Q: What does DFT-PBEsol give for the Nb_Mg defect in MgAl2O4 (magnesium aluminium oxide) (space group Cmcm) (1 out of 10)?
A: The net spin magnetisation per cell is 1 μB and the max. atomic spin moment ms is 0.561 μB.

Q: What does hybrid DFT (HSE06) give for the (10-10) surface of Zr3CoNi2Al3 (space group P-62m) (11.7 Å film) (remark: doubtful: it includes the strain energy of another functional's geometry)?
A: The surface energy is 2.17 J/m2.